Crystal; Space group; System; Functional; Remark; Result
InGaZnO₄ (amorphous, quench rate = 270 K/ps); -; "Zn atom (bonded to 4 O; 2.48 Å from the defect) at interstitial H (charge +1; as a hydroxyl; nearest metals Zn at 2.4 Å, Zn at 2.5 Å, Ga at 2.6 Å, In at 2.8 Å and Zn at 2.8 Å)"; r2SCAN; "not checked against measurements; a learned potential made the glass; includes a lasting rearrangement of the glass; without the cell's charged background, about 0.2 eV higher per unit of positive charge; with the core hole its sign may differ"; "ΔEB(Zn 1s, initial state) with respect to the pristine-film Zn average -0.21 eV; initial-state Zn 1s core-level binding energy shift relative to the same atom in the defect-free structure 0.06 eV"
HfBeSi; P63/mmc; r2SCAN structure; r2SCAN + Boltzmann transport with a constant mean free path; "this method missed its lab check; a component's sign depends on the scattering that is assumed; the bands' parts of the mean Hall coefficient nearly cancel, so unequal scattering could change even its sign"; "ordinary low-field Hall coefficient RH for B ∥ a at 295 K (negative for electrons) 1.34 ×10⁻¹⁰ m³/C; ordinary weak-field Hall coefficient at 295 K with the field along the c axis (negative for electron-like carriers) -16.9 ×10⁻¹⁰ m³/C; orientation-averaged normal Hall coefficient at 295 K (low field, negative for n-type conduction) -4.75 ×10⁻¹⁰ m³/C"
zinc-blende SiGe; F-43m, No. 216; Znᵢ center, atomically ordered alloy, global-minimum geometry for each charge state q; HSE06; not checked against measurements; "relaxation volume for q = +2, EF at the VBM 13.8 Å³; V_rel (q = +2, EF = CBM) 8.2 Å³; sensitivity of the defect formation energy to biaxial tensile strain in the (001) plane, charge state +2, electron chemical potential at the VBM -95 meV/%; ∂E_form/∂ε for [110] uniaxial loading with free lateral relaxation, tensile strain positive, charge +2, Fermi energy at the VBM -46 meV/%"
gas-phase ion-pair formation e⁻ + Cu(hfac)(vtms) → Cu(hfac)⁻ + SiMe3(vinyl)⁺ + e⁻; -; hfac: hexafluoroacetylacetonato, vtms: vinyltrimethylsilane; PBE0-D3(BJ)//ωB97X-D3(BJ); not checked against measurements; 0 K thermochemical threshold energy 9.24 eV
an O vacancy in amorphous In-Ga oxide (In:Ga = 1:5); -; mean over samples; r2SCAN; "a learned potential made the glass; not checked against measurements"; percolation threshold energy for long-range hopping above the most stable site, charge state +2 1.52 eV
gaseous SnCl(NMe2)2; -; name: chlorobis(dimethylamido)tin; ωB97M-V without VV10//ωB97X-D3(BJ); -; net dipole moment 3.27 D
amorphous Ga-Zn mixed oxide with a molar Ga-to-Zn ratio of 1:1; -; "O atom (of a hydroxyl; neighbours Ga at 1.97 Å (which has 5 O), Zn at 2.04 Å (5 O); H at 0.974 Å; 0.97 Å from the defect) at interstitial H (charge -1; as a hydroxyl; nearest metals Ga at 2.4 Å, Zn at 2.4 Å, Ga at 2.7 Å, Ga at 2.8 Å and Ga at 2.8 Å)"; HSE06 on r2SCAN geometries; "such values missed their lab check; a learned potential made the glass; metals trap two of the electrons, and in HSE06 such forms are almost never as stable as charge +1; includes a lasting rearrangement of the glass"; "¹⁷O quadrupolar coupling constant C_Q 6.69 MHz; electric-field-gradient (EFG) asymmetry η 0.63"
clean Ru(0001); -; reaction Mo(MeCp)(CO)2(NO) → Mo(MeCp)(CO)2* + NO* (Mo(MeCp)(CO)2(NO) = dicarbonyl(methylcyclopentadienyl)(nitrosyl)molybdenum), surface cell area 1.01 nm²; optB88-vdW//r2SCAN+rVV10; r2SCAN+rVV10 missed its lab check on barriers; "transition-state energy relative to the adsorbed state 0.67 eV; transition-state energy referenced to the reactants at infinite separation -3.41 eV"